DFT results

- single gas-phase pair of neutral Mg and Ba atoms, lowest electronic state found, positive when Ba carries the partial positive charge: scalar-relativistic r2SCAN electric dipole moment at an internuclear distance of 1.1 Å 5.12 D, electric dipole moment at an internuclear distance of 1.2 Å 4.93 D, electric dipole moment at an internuclear distance of 1.3 Å 4.74 D, electric dipole moment at an internuclear distance of 1.4 Å 4.81 D, electric dipole moment at an internuclear distance of 1.5 Å 5.02 D, electric dipole moment at an internuclear distance of 1.6 Å 5.30 D
- an isolated pair of neutral Ca and Re atoms, lowest electronic state found, positive if the Re end is positive: scalar-relativistic r2SCAN electric dipole moment at an internuclear distance of 1.3 Å -0.22 D, electric dipole moment at an internuclear distance of 1.4 Å -0.93 D, electric dipole moment at an internuclear distance of 1.5 Å -1.66 D, electric dipole moment at an internuclear distance of 1.6 Å -2.41 D, electric dipole moment at an internuclear distance of 1.8 Å -5.52 D, electric dipole moment at an internuclear distance of 2 Å -5.60 D